{"formula": "hydroxylated β-Ga2O3(010), with 5.8 terminal OH and 5.8 bridging OH per nm²", "case": "reaction O-H* + ZnCl2 → O-ZnCl* + HCl (first ligand exchange), 1.37 nm² cell", "xc": "r2SCAN+rVV10", "remark": "this method missed its lab check on barriers; a higher saddle may lie on the way; a lower path may exist; the saddle covers only a later part of the step", "E_act, measured from the start of the reaction coordinate [eV]": 1.14, "transition-state energy relative to the separated reactants [eV]": -0.72, "energy barrier of the reverse surface reaction, from adsorbed products [eV]": 0.59}
{"formula": "the fcc Cu(111) / CsCl-type ScAl(110) junction", "case": "listed from the bottom up, matched at 20:7 surface cells, strained by up to 0.9%, each crystal's close-packed rows turned from the last one's by 6°", "xc": "PBEsol", "remark": "the same calculation in r2SCAN missed its lab check; an idealized interface", "work of adhesion between the lower Cu and the upper ScAl [J m⁻²]": 2.83}